First-principles data

With mBJ, we obtain for Mg6S4TeSe (space group P1, No. 1) (remark: doubtful) a m_h* (harmonic average over directions) of 0.909 m_0.
Calculations on the (110) face of beta-Co (film 11.0 angstroms in thickness) with DFT (LDA) yield a total magnetic moment per atom of 1.63 μB per atom.
Calculations on Ti_{W} (next to 4 Ag, 4 Al and 4 Cu) in W2Ag2CuAl3 (space group P4mm, No. 99) (1 out of 8) with GAM yield a DOS within ~0.4 eV of E_F of 0.658 states/eV per atom.
Calculations on the (10-10) face of Zr6PdSe2 (space group P-62m, No. 189) (film 6.4 angstroms in thickness) with r2SCAN+SOC (remark: doubtful: it includes the strain energy of another functional's geometry) yield a γ_surf of 1.32 J m⁻².
With DFT-PBEsol, we obtain for a neutral Sn-on-Mg antisite (5-fold site) in SrMg2Sn2 (space group P4/nmm) (30-atom cell) a DOS within ~0.4 eV of E_F of 0.255 states/eV per atom.
With DFT-PBEsol, we obtain for the (101) face of La6Sn3O2 (space group I4/mmm, No. 139) (film 9.5 angstroms in thickness) a DOS within ~0.2 eV of E_F of 0.791 states/eV per atom.
With DFT (LDA), we obtain for SrGa2S4 (space group I422, No. 97) a m_e* of 0.39 m_0.
With DFT-HSE06, we obtain for AgInSe2O8 (space group C2/m, No. 12) a calculated largest gap near E_F of 3.071 eV and a calculated E_LUMO − E_HOMO of 3.071 eV.
With DFT-r2SCAN, we obtain for Pt_{Ir} (site 2 of 3) in Ru3Ir (space group P3m1, No. 156) (11.1% Pt substitution) an a-axis length of 2.718 Å, a c-axis length of 25.81 Å, a ⟨d⟩ from the doped site to its 12 NNs of 2.714 Å and a change in cell volume per atom of 0.192 %.
Calculations on SnSiN2 (space group Ima2) with DD-RSH-CAM yield a calculated energy band gap of 1.25 eV.
Calculations on Sb_{Si} (site 5 of 5) in Nb3Si5C8 (space group P3m1, No. 156) (20% Sb substitution) with BEEF-vdW yield a DOS within ~0.4 eV of E_F of 0.295 states/eV per atom.
With DFT-r2SCAN, we obtain for W_{Ru}^{0} in NbWRuCo5 (space group Pmm2, No. 25) (32-atom supercell) a DOS within ~0.4 eV of E_F of 0.777 states/eV per atom.
With DFT (LDA), we obtain for Hf2MoPd (space group P4/mmm, No. 123) a DOS within ~0.2 eV of E_F of 0.673 states/eV per atom and a mean Fermi speed of 4.052 10⁵ m/s.
Calculations on Cs_{K} in KH (space group Fm-3m, No. 225) (1 out of 16) with DFT (LDA) (remark: doubtful: it includes the strain energy of another functional's geometry) yield a substitution energy E_sub of 0.28 eV.
With DFT (LDA), we obtain for N_{O} (site 2 of 4) in VP2O7 (space group P1, No. 1) (1 out of 28) a calculated E_LUMO − E_HOMO of 0.415 eV.
With DFT-HSE06, we obtain for BaSnF6 (space group R-3m) an a-axis length of 7.557 Å, a c-axis length of 7.490 Å, a volumetric mass density of 4.976 g/cm³, an average nearest-neighbor distance of 2.079 Å and a mean interatomic distance between barium and its 12 nearest neighbouring atoms of 2.888 Å.